Computed values

We ran HISS on monoclinic AsSeF [P2_1, monoclinic] and found that its m_e* is 0.48 m_e.
When face-centered cubic Rn is calculated with HSE06+D3, the m_e* is 0.37 m_e.
When monoclinic C5H12N2S [P2_1/c, monoclinic] is calculated with HSE06+D3(BJ) (remark: doubtful), the m_e* is 2.96 m_e.
When triclinic Ag2CdZn3Ga2S8 [P1, triclinic] (-1.5% uniaxial strain parallel to [010]) is calculated with DFT-r2SCAN, the m_e* is 0.19 m_e.
When orthorhombic BiInO3 [Pna2_1, orthorhombic] (+1.6% uniaxial strain parallel to [010]) is calculated with DFT-PBEsol, the m_e* is 0.95 m_e.
When MgCdZnSnS4 [I-4] is calculated with DFT (LDA), the m_e* is 0.54 m_e.
When triclinic C2F6Hg2O6S2 [P-1, triclinic] is calculated with DFT (LDA) (remark: doubtful), the m_e* is 6.26 m_e.
When monoclinic Rb3KBe2Pb2 [Pm, monoclinic] is calculated with DFT-PBEsol, the m_e* is 0.19 m_e.
We ran optB88-vdW on Ga4BAs3Sb2 [Cm] and found that its m_e* is 0.03 m_e.
When LiCdBN2 [I-4m2] (on the lattice of LiMgBN2) is calculated with AM05+U, the m_e* is 0.49 m_e.
When C10H4Br4N2 [Cc] (at 6 GPa) is calculated with r2SCAN-L, the m_e* is 2.24 m_e.
When orthorhombic SrSnS2 [Pmc2_1, orthorhombic] is calculated with mBEEF, the m_e* is 0.21 m_e.